AlSeCl (P21/m): theory against experiment

Density
- expt.: 2.43 g/cm³ (monoclinic)
- calculated, r2SCAN+rVV10: 2.98 g/cm³